We ran transition-state theory on optB88-vdW//r²SCAN+rVV10 on the reaction HfCl4 → HfCl3* + Cl* at a full inhibitor layer of butylphosphonic acid (bound by BuPO3H2 → PC4H10O3* + ½ H2; 5.7 per nm²), less one molecule per cell, on bare Ru(0001) (1.57 nm² cell, gas at 10 Pa) (remark: not checked against measurements; from a constrained structure, not a true saddle; the inhibitors move aside, over an unknown barrier; the reference layer relaxed to a lower form; the top may be a constrained point on the way into the layer; with estimated vibrations) and found that its log10 of net reaction events per site per second at 150 °C, disregarding competing reactions is -18.1, its log10 of net reaction events per site per second at 250 °C, disregarding competing reactions is -14.6 and its log10 of net reaction events per site per second at 350 °C, disregarding competing reactions is -12.1.
We ran transition-state theory on ωB97M-V//r²SCAN+rVV10 on the reaction GeH4 → GeH3* + H* (opening one of the surface's Si-O bonds) on dried a-SiO2 with strained, exposed Si sites and 1.4 free OH/nm² (1.45 nm² periodic slab, gas held at 10 Pa) (remark: r2SCAN+rVV10 missed its lab check on sticking probabilities; one patch of a glass that a learned potential made; the product can fall back, so it assumes a further step that takes 1 s; the slab has a lower form) and found that its log10 of net reaction events per site per second at 150 °C, disregarding competing reactions is -3.8, its log10 of net reaction events per site per second at 250 °C, disregarding competing reactions is -3.0, its log10 of net reaction events per site per second at 350 °C, disregarding competing reactions is -4.0 and its log10 of net reaction events per site per second at 450 °C, disregarding competing reactions is -5.1.
We ran transition-state theory on r²SCAN+rVV10 on the reaction RuCp2 → C10H9Ru* + H* (by C-H scission; RuCp2 = bis(cyclopentadienyl)ruthenium) on clean (110) facet of Mo (1.12 nm² periodic slab, gas held at 10 Pa) (remark: this method missed its lab check on sticking probabilities; assumes that the H is carried off; crowded by its periodic images; the adsorbed molecule has a nearly broken bond) and found that its log10 of net reaction events per site per second at 150 °C, disregarding competing reactions is 4.2, its log10 of net reaction events per site per second at 250 °C, disregarding competing reactions is 4.2, its log10 of net reaction events per site per second at 350 °C, disregarding competing reactions is 4.1 and its log10 of net reaction events per site per second at 450 °C, disregarding competing reactions is 4.1.
We ran transition-state theory on HSE06-D3(BJ)//r²SCAN+rVV10 on the reaction N-H* + MoCp2H2 → N-MoH2(C5H5)* + CpH (MoCp2H2 = bis(cyclopentadienyl)dihydridomolybdenum) at a full inhibitor layer of acetylacetone (enol) (bound by Hacac + NH2* → C5H7O2* + NH3; 3.4 per nm²), less one molecule per cell, on amorphous Si3N4 with 4.3 NH2 and 4.3 NH per nm² (1.16 nm² cell, gas at 10 Pa) (remark: not checked against measurements; a spectator ligand has slipped on or left its metal; its edge-sharing tetrahedra may be unusually reactive; one patch of a glass that a learned potential made; the slab has a lower form; with estimated vibrations) and found that its log10 of net reaction events per site per second at 150 °C, disregarding competing reactions is -35.4, its log10 of net reaction events per site per second at 250 °C, disregarding competing reactions is -28.9 and its log10 of net reaction events per site per second at 350 °C, disregarding competing reactions is -24.5.
When the reaction [C5H7O2]* + HfI4 → I* + [C5H7O2]HfI3* at a full inhibitor layer of acetylacetone (enol) (bound by Hacac + OH* → C5H7O2* + H2O; 3.3 per nm²), less one molecule per cell, on amorphous HfO2 with 6.7 OH per nm² (1.19 nm² cell, gas at 10 Pa) is calculated with transition-state theory on r²SCAN+rVV10 (remark: not checked against measurements; from a constrained structure, not a true saddle; one patch of a glass that a learned potential made; the constraint may raise the top; the product can fall back, so it assumes a further step that takes 1 s; with estimated vibrations), the log10 of net reaction events per site per second at 150 °C, disregarding competing reactions is -16.7, the log10 of net reaction events per site per second at 250 °C, disregarding competing reactions is -14.7 and the log10 of net reaction events per site per second at 350 °C, disregarding competing reactions is -14.7.
When the reaction Hf(NMe2)4 → C8H23HfN4* + H* (by C-H scission; Hf(NMe2)4 = tetrakis(dimethylamido)hafnium) at a full inhibitor layer of (dimethylamino)trimethylsilane (bound by SiMe3(NMe2) → SiC5H14N* + ½ H2; 2.0 per nm²), less one molecule per cell, on bare W(110) (1.48 nm² cell, gas at 10 Pa) is calculated with transition-state theory on optB88-vdW//r²SCAN+rVV10 (remark: not checked against measurements; an unconfirmed saddle; with estimated vibrations), the log10 of net reaction events per site per second at 150 °C, disregarding competing reactions is 4.1, the log10 of net reaction events per site per second at 250 °C, disregarding competing reactions is 4.1 and the log10 of net reaction events per site per second at 350 °C, disregarding competing reactions is 4.0.
We ran transition-state theory on rev-vdW-DF2//r²SCAN+rVV10 on the reaction CoCp2 → CoC5H5* + C5H5* (CoCp2 = bis(cyclopentadienyl)cobalt) on clean (111) facet of Cu (0.88 nm² periodic slab, gas held at 10 Pa) (remark: this method missed its lab check on sticking probabilities; a higher saddle may lie on the way; with estimated vibrations) and found that its log10 of net reaction events per site per second at 150 °C, disregarding competing reactions is -8.6, its log10 of net reaction events per site per second at 250 °C, disregarding competing reactions is -7.2, its log10 of net reaction events per site per second at 350 °C, disregarding competing reactions is -6.5 and its log10 of net reaction events per site per second at 450 °C, disregarding competing reactions is -7.4.
When the reaction O-H* + Ru(EtCp)2 → O-Ru(EtCp)* + EtCpH (Ru(EtCp)2 = bis(ethylcyclopentadienyl)ruthenium) at a full inhibitor layer of butylphosphonic acid (bound by BuPO3H2 + OH* → PC4H10O3* + H2O; 5.4 per nm²) on amorphous Al2O3 with 7.2 OH per 100 Å² of surface (1.11 nm² periodic slab, gas held at 10 Pa) is calculated with transition-state theory on ωB97M-V//r²SCAN+rVV10 (remark: not checked against measurements; from a constrained structure, not a true saddle; one patch of a glass that a learned potential made; the final products' energy is unknown; the reference layer relaxed to a lower form; the slab has a lower form; with estimated vibrations), the log10 of net reaction events per site per second at 150 °C, disregarding competing reactions is -138.9, the log10 of net reaction events per site per second at 250 °C, disregarding competing reactions is -112.9 and the log10 of net reaction events per site per second at 350 °C, disregarding competing reactions is -95.1.